Simulation summary

We ran BEEF-vdW on the (110) CuRh3Sc4 surface (P4/mmm) (11.2 Å film) and found that its work function is 4.00 eV. We ran r²SCAN on the (110) surface of Ag7Cu3 (P4/mmm) (8.1 Å film) and found that its work function is 4.23 eV. We ran r2SCAN+rVV10 on the (001) Sn4Cu2Ni surface (C2/m) (10.3 Å film) and found that its work function is 4.43 eV. We ran rev-vdW-DF2 on a film, in (110) orientation, of GaZnPdRh (about 8 Å thick, with Cd for the outermost Ga) (remark: doubtful) and found that its work function is 4.77 eV. We ran r²SCAN on the (100) AgMoZr6 surface (C2/m) (4.7 Å film) and found that its work function is 3.82 eV. When the (110) InHf2B2 surface (Cmmm) (12.1 Å film) is calculated with r2SCAN+SOC, the work function is 3.69 eV. We ran GGA-PBEsol on the (010) Ag2CoSc3 surface (Cmmm) (6.8 Å film) and found that its work function is 3.44 eV. We ran GGA-PBEsol on the (10-10) surface of Ta2RuN3 (P-62m) (17.7 Å film) and found that its work function is 4.74 eV. We ran rev-vdW-DF2 on an atomically thin sheet of 2H-vanadium(IV) sulfide (P6_3/mmc) (2 layers) and found that its work function is 6.18 eV. We ran GGA-PBEsol on the (010) RuTi3 surface (Immm) (4.4 Å film) and found that its work function is 4.27 eV. When an atomically thin sheet of 1T-cobalt diselenide (3 layers) is calculated with r²SCAN, the work function is 5.75 eV. We ran r²SCAN on the (001) Y2Sb surface (P4/nmm) (8.4 Å film) and found that its work function is 2.43 eV.